Computed values

KSrGeCl5 (space group C2/c)
functional: r2SCAN+rVV10
volume: 31 A^3/atom